DFT results

Pm-3m RuAl(110) on P63/mmc MnSb(10-10) was studied in r²SCAN+rVV10, where its separation work equals 2.35 J m-2, its minimum atom–atom distance between film and substrate equals 2.57 Å and its contact potential difference V_CPD equals 0.20 eV. trigonal HfSe2(0001)/rhombohedral Ga2O3(0001) was studied in r²SCAN+rVV10, where its separation work equals 0.40 J m-2, its minimum atom–atom distance between film and substrate equals 2.90 Å and its interface dipole barrier equals -0.64 eV. WC-type ZrTe(10-10)/tetragonal ZnSnP2(110) was studied in r²SCAN+rVV10 (remark: this method failed a lab check: work of separation), where its separation work equals 0.51 J m-2. monoclinic Ni3Sn4(100)/orthorhombic FeAl6(001) was studied in r²SCAN+rVV10, where its separation work equals 2.88 J m-2, its minimum atom–atom distance between film and substrate equals 2.32 Å and its contact potential difference V_CPD equals 0.15 eV. cubic CeO2(111)/tetragonal BaHI(001) was studied in r²SCAN+rVV10, where its separation work equals 0.31 J m-2, its minimum atom–atom distance between film and substrate equals 2.58 Å and its interface dipole barrier equals -0.54 eV. half-Heusler YPtSb(110)/tetragonal SnO2(100) was studied in r²SCAN+rVV10, where its separation work equals 1.67 J m-2, its minimum atom–atom distance between film and substrate equals 2.05 Å and its interface dipole barrier equals -2.16 eV. Cmcm ZrSi(001) on I4/mcm AgAuF4(112) was studied in r²SCAN+rVV10 (remark: this method failed a lab check: work of separation), where its separation work equals 4.22 J m-2. Within r²SCAN+rVV10, monoclinic V2O5(001)/tetragonal ScVO4(100) is found to have a separation work of 0.47 J m-2, a minimum atom–atom distance between film and substrate of 2.39 Å and an interface dipole barrier of -0.73 eV. Co(0001) on YTaO4(010) (M′-fergusonite structure) was studied in r²SCAN+rVV10 (remark: this method failed a lab check: a work of adhesion's change between two substrates), where its ideal work of separation (W_sep) equals 0.86 J m-2, its W_adh (upper limit 2 × metal surface energy) equals 0.86 J m-2 and its Young–Dupré contact angle equals 131 °. Within r²SCAN+rVV10, tetragonal CdGeAs2(110)/tetragonal AlInAs2(112) [zincblende (110)], coincidence cell 3 is found to have a separation work of 1.44 J m-2, a d_min across the interface of 2.44 Å and an interface dipole potential step of 0.01 eV. F-43m CdSe(110) on Fm-3m KI(110) was studied in r²SCAN+rVV10, where its separation work equals 0.25 J m-2, its minimum atom–atom distance between film and substrate equals 2.93 Å and its interface dipole barrier equals 0.75 eV. trigonal GeO2(10-10)/tetragonal Zr3GeO8(101) was studied in r²SCAN+rVV10, where its separation work equals 2.74 J m-2, its minimum atom–atom distance between film and substrate equals 1.75 Å and its interface dipole barrier equals 2.58 eV. Within r²SCAN+rVV10, P-6m2 MoP(0001) on R-3m PtTe(0001) is found to have a separation work of 2.44 J m-2, a minimum atom–atom distance between film and substrate of 2.61 Å and a contact potential difference V_CPD of -0.60 eV. F-43m ZnTe(110) on I-42d CuAlSe2(101) was studied in r²SCAN+rVV10, where its separation work equals 0.49 J m-2, its minimum atom–atom distance between film and substrate equals 2.45 Å and its interface dipole barrier equals -0.15 eV. Within r²SCAN+rVV10, Pnnm RuAs2(001) on P21/m V2O5(001) is found to have a separation work of 1.13 J m-2, a minimum atom–atom distance between film and substrate of 1.87 Å and an interface dipole barrier of -2.57 eV. Within r²SCAN+rVV10, F-43m InAs(110) on F-43m AlSb(110) is found to have a separation work of 1.51 J m-2, a d_min across the interface of 2.46 Å and an interface dipole potential step of -0.07 eV. Within r²SCAN+rVV10, Cu(001) on a niobium monoxide-type NbO(110) substrate is found to have an ideal work of separation (W_sep) of 2.66 J m-2, a W_adh (upper limit 2 × metal surface energy) of 2.66 J m-2, a Young–Dupré contact angle of 71 ° and an interfacial distance of 1.91 Å. tetragonal SnO2(100)/cubic Ge(110) was studied in r²SCAN+rVV10, where its separation work equals 1.56 J m-2, its minimum atom–atom distance between film and substrate equals 1.82 Å and its interface dipole barrier equals 1.07 eV. layered perovskite Ca3Ti2O7(100)/hexagonal CuAlO2(10-10) was studied in r²SCAN+rVV10, where its separation work equals 0.56 J m-2, its minimum atom–atom distance between film and substrate equals 2.03 Å and its interface dipole barrier equals -0.61 eV. monoclinic NbSe3(001)/tetragonal Hf3Si2(110) was studied in r²SCAN+rVV10, where its separation work equals 3.68 J m-2, its minimum atom–atom distance between film and substrate equals 2.59 Å and its contact potential difference V_CPD equals 0.36 eV. K(110) on a MnP-type NiSi(011) substrate was studied in r²SCAN+rVV10, where its ideal work of separation (W_sep) equals 1.38 J m-2, its W_adh (upper limit 2 × metal surface energy) equals 0.26 J m-2, its Young–Dupré contact angle equals 0 ° and its interfacial distance equals 1.96 Å. Cu(111) on a Co2Si-type Ni2Si(100) substrate was studied in r²SCAN+rVV10, where its ideal work of separation (W_sep) equals 3.36 J m-2, its W_adh (upper limit 2 × metal surface energy) equals 3.36 J m-2, its Young–Dupré contact angle equals 36 ° and its interfacial distance equals 1.63 Å. Within r²SCAN+rVV10, wurtzite-stannite Cu2MgSiS4(010)/rhombohedral Bi2Se3(0001) is found to have a separation work of 0.26 J m-2, a minimum atom–atom distance between film and substrate of 3.39 Å and an interface dipole barrier of -0.04 eV. cubic SrS(100)/monoclinic As2Se3(010) was studied in r²SCAN+rVV10, where its separation work equals 0.36 J m-2, its minimum atom–atom distance between film and substrate equals 3.03 Å and its interface dipole barrier equals -0.45 eV.